At the MACE-MPA-0+D3(BJ) (machine-learned potential) level, Cu2HgIn2Se5 (#8) shows a bulk modulus of 56 GPa.
At the PET-OMAD-S (machine-learned potential) level, Cd3HgSTe3 (#160) shows a bulk modulus of 43 GPa.
According to PET-MAD-S 1.6 (machine-learned potential), ScPtSn (#186) has a bulk modulus of 97 GPa.
According to PBEsol, SrRhF6 (#148) has a bulk modulus of 4 GPa.